Computed values

When V_O near the m-HfO₂(001)/a-SiO₂ interface (d = 2.5 Å from interface 1 into the monoclinic HfO₂ layer, site with 4 Hf nearest neighbours) is calculated with HSE06 (remark: one site in one model; a metastable level; this method missed its lab check; includes rebonding), the vertical level above valence band of monoclinic HfO2 (charge +2 to +1) is 5.48 eV, the relaxation energy after the vertical transition (charge +2 to +1) is 1.88 eV, the vertical level above valence band of monoclinic HfO2 (charge +1 to +2) is 1.70 eV, the relaxation energy after the vertical transition (charge +1 to +2) is 1.90 eV and the mass-weighted displacement ΔQ between the charge states (+2/+1) is 9.7 amu^½ Å.